Simulation summary

[PBE] SbIn3O6 (space group R3) (remark: doubtful: it includes the strain energy of another functional's geometry): energy of formation = -1.32 eV per atom
[LDA] CuNi3Sn2Bi (space group #8) (remark: doubtful: it includes the strain energy of another functional's geometry): energy of formation = -0.07 eV per atom
[PET-MAD-S 1.6 (machine-learned potential)] Zr2AuCuSi4 (space group #115): energy of formation = -0.50 eV per atom
[PBEsol] TiCoCu2Al2 (space group #38) (remark: doubtful: it includes the strain energy of another functional's geometry): energy of formation = -0.27 eV per atom
[LDA] CdZn3SeSTe2 (space group #8): energy of formation = -0.43 eV per atom
[LDA] CdZn2O3 (space group P3m1) (remark: doubtful: it includes the strain energy of another functional's geometry): energy of formation = -1.55 eV per atom
[PBE] SnSi5C6 (space group Cm) (remark: doubtful: it includes the strain energy of another functional's geometry): energy of formation = 0.02 eV per atom
[PBE] NbPtSe4 (space group #10) (remark: doubtful: it includes the strain energy of another functional's geometry): energy of formation = -0.47 eV per atom
[MACE-MPA-0 (machine-learned potential)] Pt5ZnSi (space group #123): energy of formation = -0.51 eV per atom
[LDA] SnGe3 (space group #63): energy of formation = 0.03 eV per atom
[PBE] HfTi4Nb2N7 (space group #160): energy of formation = -1.48 eV per atom
[PBE] Ti4Al2CO (space group #164) (remark: doubtful: it includes the strain energy of another functional's geometry): energy of formation = -1.12 eV per atom
[BLYP] Sn2GeGa5 (space group #156) (remark: doubtful: it includes the strain energy of another functional's geometry): energy of formation = 0.15 eV per atom
[PBE+U] NaGdNi6O8 (space group #146): energy of formation = -1.39 eV per atom
[PBE] PrCo12B6 (space group #166): energy of formation = -0.34 eV per atom
[PET-OMAD-S (machine-learned potential)] Ta2NbN3 (space group #187): energy of formation = -1.36 eV per atom
[PBE+D3(BJ)] WSTe (space group #160): energy of formation = -0.31 eV per atom
[SevenNet-0 (machine-learned potential)] SnSiO4 (space group #216): energy of formation = -2.04 eV per atom
[vdW-DF-cx] In2GaSb3 (space group #44): energy of formation = -0.08 eV per atom
[PET-OMat-S (machine-learned potential)] Re3Mn3In2C2 (space group #115) (remark: not the ground state): energy of formation = 0.18 eV per atom
[PET-MAD-S 1.6 (machine-learned potential)] HgSnBi2 (space group R3m): energy of formation = 0.12 eV per atom
[TPSS] GeSO3 (space group #11) (remark: doubtful: it includes the strain energy of another functional's geometry): energy of formation = -1.07 eV per atom
[PBE] LuSc2N3 (space group #71): energy of formation = -1.85 eV per atom
[PET-OMat-S (machine-learned potential)] TiNbRh4Al2 (space group #25): energy of formation = -0.65 eV per atom
[PBEsol] NaFeF3 (space group Cmcm), spins ferromagnetic: energy of formation = -2.26 eV per atom
[PBE] TaMoO4 (space group #187) (remark: doubtful: it includes the strain energy of another functional's geometry): energy of formation = -2.08 eV per atom
[r2SCAN+rVV10] BP (space group #187), initial structure: WC type: energy of formation = 0.95 eV per atom [expt.: BP (phase not stated): formation enthalpy = -0.598 eV/atom (298 K, crystalline, fluorine bomb calorimetry)]
[PET-MAD-S 1.6 (machine-learned potential)] YN (space group #129): energy of formation = -1.49 eV per atom [expt.: YN (cubic, Fm-3m): formation enthalpy = -299.2 kJ/mol (298 K)]
[MACE-MPA-0 (machine-learned potential)] La8N4O3Se3 (space group #6): energy of formation = -2.17 eV per atom
[r2SCAN] ZrPtSe4 (space group #11) (remark: doubtful: it includes the strain energy of another functional's geometry): energy of formation = -0.98 eV per atom
[PET-OMat-S (machine-learned potential)] VTaTe4 (space group #10) (remark: doubtful: it relaxed to a cell whose proportions differ from the given one's by over 8%): energy of formation = -0.34 eV per atom
[PBEsol] Ti2AgCu (space group P4mm) (remark: doubtful: it includes the strain energy of another functional's geometry): energy of formation = -0.08 eV per atom